Simulation summary

Within rev-vdW-DF2, C atom adsorbed on the Si/Ti-terminated (0001) surface of Ti5Si3 (remark: the program warned about an electronic state; an adsorbed atom has sunk below the surface) is found to have a work function change on adsorption (one adsorbate per 1.44 nm²) of 0.02 eV and a highest harmonic wavenumber of the adsorbate of 566 cm-1.
Within rev-vdW-DF2, AlH(CH3)2 on Al/Sc-terminated Al3Sc(111) with preadsorbed acac (2.5 nm⁻²) (2.03 nm² cell, acac: acetylacetonate) is found to have a work function change on adsorption of 0.01 eV and a highest harmonic wavenumber of the adsorbate of 3020 cm-1.
the Cl adatom on Co/Si-terminated CoSi(100) at an initial O coverage of 10.2 nm⁻² (1.17 nm² cell) was studied in rev-vdW-DF2 (remark: the surface itself rearranges; the layer rearranges into a lower form than its reference; may include a further rebuilding of the surface), where its work function change on adsorption equals 0.11 eV.
Within r2SCAN+rVV10, CoCp(CO)2 on the adsorbate-free Ti(0001) surface (coverage 0.84 per nm², intact) (remark: partly dissociated, with a bond stretched by over 18%; may include a change of the slab's magnetic state; the slab's magnetism is unchecked; the slab's magnetism is probably much exaggerated) is found to have a work function change on adsorption of -0.32 eV and a magnitude of the adsorbate's Hirshfeld spin moment of 1.79 μB.
Al(dmap) adsorbed on Al/Cu-terminated η2-CuAl(001) (axes b < c < a) (dmap: 1-dimethylamino-2-propoxide) was studied in rev-vdW-DF2, where its work function change on adsorption (one adsorbate per 1.23 nm²) equals -1.58 eV and its highest harmonic wavenumber of the adsorbate equals 3043 cm-1.